Calculated properties

Q: What does r2SCAN give for a S–Ba defect pair (S_O–Ba_Hf) in monoclinic HfO2 (charge +2, on the O site with 3 Hf at 2.04 to 2.14 Å, atom: Ba with 9 O at 2.34 to 3.15 Å and 1 S at 3.14 Å, part of the defect)?
A: The Ba Bader charge q (ground state) is 1.57 e.